Calculated properties

Formula	Symmetry	System	Method	Remark	Result
LaOsSbO6	P312	-	CHGNet 0.3.0 (machine-learned potential)	-	arithmetic mean of the Voigt and Reuss shear moduli 24.47 GPa; VRH-averaged elastic modulus E 67.50 GPa; elastic stiffness c11 165.0 GPa; elastic stiffness c12 107.7 GPa; elastic stiffness c13 71.55 GPa; elastic stiffness c33 87.73 GPa
Bi4 Cs1 K1 Mg4 Na2	I4mm	-	TASK	-	electron band mass 0.19 mₑ
SnSi3Te8	C2	-	MACE-MPA-0 (machine-learned potential)	-	lowest zone-center optical phonon frequency (negative if imaginary) 32.57 cm-1
Hg2 Pb2 Se1 Te3	Cm	-	HLE16	-	orientationally averaged effective hole mass (harmonic average) 0.901 mₑ
Pd8 Sn3	C2/m	ε = +4.5% along [100], all other strain components zero	DFT-PBEsol	doubtful: the average over energy may be far from the value at the Fermi level itself, and can even change the other way	D(E) averaged from about 0.4 eV below to about 0.4 eV above E_F 0.477 states/eV per atom
Al1 As1 In2 N2	P3m1	-	DFT-PBEsol	-	average volume per atom 16.8 Å^3/atom
Al5 Pt2 Ti1	I4/mmm	-1.2% uniaxial deformation along [100]	DFT (r2SCAN)	-	D(E) averaged from about 0.2 eV below to about 0.2 eV above E_F 0.286 states/eV per atom; energy relative to the unstrained structure 1.251 meV per atom; stress along the uniaxial loading direction (positive for tension) -2.271 GPa
Al3 Cu1 Pt1	I4mm	-	hybrid DFT (HSE06)	-	calculated energy gap 0.00 eV